DFT results

Ba₂CuAs₃ in Fmmm, no. 69
functional: DFT-HSE06
calculated E_g: 0.0 eV

C₁₁H₁₃ClF₃N₃O₄S₃ in Cc, no. 9
functional: r2SCAN+rVV10
calculated E_g: 3.4 eV